With HSE06, we obtain for Sr3CrN4 in Pmn21 a calculated bandgap of 2.46 eV.

Calculations on Al5Ni2Ba in Immm with r2SCAN yield a calculated bandgap of 0.00 eV.